formula & symmetry & functional & result \\
\hline
orthorhombic strontium lanthanum gallate (SrLaGaO₄) & #19 & the study of doping limits (r2SCAN, against HSE06's band edges) & n-type pinning energy below the CBM 1.77 eV; VBM-referenced Fermi energy at the hole-doping limit 1.59 eV \\
Ti2VO6 & P42/mnm & HSE06 & calculated energy gap 2.75 eV \\